Computed values

A surface Zr atom (bonded to 6 O, and to O of the adsorbate; 1.2 Å below the adsorbate-free surface's top heavy atom) beside intact adsorbed benzaldehyde on hydroxylated monoclinic ZrO₂(1̄11) surface (4.5 bridging OH/nm²) (surface coverage 0.75 nm⁻²) was studied in r2SCAN on r2SCAN+rVV10 geometries (remark: a bond of the surface opens), where its ground-state Bader charge of Zr equals 2.70 e and its final-state Bader charge of Zr, including the core-hole charge equals 2.74 e.
C_O-La_Zr in ordered Hf₀.₅Zr₀.₅O₂ (Pc, No. 7) (+1 charge state, polar o-phase, Hf and Zr ordered on alternate (001) planes, O site with O–Hf = 2.13–2.25 Å (×2) and O–Zr = 2.13–2.26 Å (×2)) was studied in r²SCAN, where its Q_Zr (Bader, single atom at r = 2.7 Å from the defect centre) equals 2.61 e, its Q_Hf (Bader, single atom at r = 2.8 Å from the defect centre) equals 2.56 e, its Q_O (Bader, single atom at r = 3.2 Å from the defect centre) equals -1.34 e, its mean QTAIM charge q(O) of 2 atoms 3.3 Å from the centre of the defect equals -1.32 e, its Q_O (Bader, single atom at r = 3.8 Å from the defect centre) equals -1.30 e and its Q_O (Bader, single atom at r = 4.2 Å from the defect centre) equals -1.32 e.